Computed values

| formula | space group | system | functional | remark | result |
|---|---|---|---|---|---|
| Mo3TiSTe7 | Pm | neutral Mo_{Te} (site 4 of 7), supercell size: 24 atoms | HSE06 | - | density of states within about 0.4 eV of the Fermi level 0.380 states/eV per atom |
| Li6NCl3(11-20) surface | P-3m1 | 5.4 Å thick film | HSE12 | - | electron affinity 1.22 eV |
| ordered Ba0.5Sr0.5CuSF | P4mm | neutral V_{Cu}, supercell size: 32 atoms | PBEsol+D3(BJ) | doubtful | net spin moment of the cell 0.332 μB; largest spin moment on one atom 0.026 μB |
| ilmenite SnCdO3 | - | Cr_{Sn}, substituted fraction x = 1/8 | optB88-vdW+U | - | net spin moment of the cell 2.001 μB; largest spin moment on one atom 2.341 μB |
| AgGeSiP3(010) surface | Cm | 3.8 Å thick film | WC | - | electron affinity 4.36 eV |
| ZrLi2K2Te4 | C222 | Nb_{Zr}, substituted fraction x = 1/4 | PBEsol+DMFT | - | largest lasting moment of a d shell in the paramagnet 0.971 μB; largest instantaneous moment of a d shell 1.850 μB |
| ordered Lu2Sn0.5Ge0.5Te | I-4 | - | LDA | - | theoretical band gap 0.27 eV |
| Al5B20C2N23 | P1 | far configuration | PBEsol | doubtful: the cell isn't fully relaxed | net spin moment of the cell 1.009 μB; largest spin moment on one atom 0.256 μB; interaction energy of the pair (negative for attraction) -0.334 eV |
| AlAg2Te3(010) surface | Cc | 13.3 Å thick film | HISS | doubtful: it includes the strain energy of another functional's geometry | surface energy 0.39 J/m² |
| ordered Cs0.5K0.5ZnAs | P-3m1 | neutral As_{i}, supercell size: 24 atoms | r²SCAN | - | largest shift of a host atom 1.155 Å |
| CaPdRhGe2 | I-4m2 | neutral Ge vacancy, 25-atom cell | r²SCAN | - | density of states within about 0.4 eV of the Fermi level 0.501 states/eV per atom |
| ordered InSe0.625S0.375 | Cm | - | rev-vdW-DF2 | - | formation energy -0.52 eV per atom |
| ordered In0.5Ga0.5P0.75As0.25 | P1 | Sn_{Ga} (site 3 of 4), substituted fraction x = 1/8 | HSE06 | - | theoretical gap between filled and empty levels 0.000 eV |
| Ta2Ru5Co | P4/mmm | Nb substituting for Ta (next to 4 Co and 8 Ru), 25% Nb | r²SCAN | - | lattice constant a 3.842 Å; lattice constant c 7.628 Å; mean distance from the doped site to its 12 nearest neighbours 2.689 Å; change in volume per atom -0.007 % |
| In3PdRu2Sc3 | P-62m | - | optB88-vdW | - | density of states within about 0.2 eV of the Fermi level 0.803 states/eV per atom |
| GaNiRh2Sc4(10-10) surface | R-3m | 6.5 Å thick film | optB88-vdW | - | work function 3.03 eV |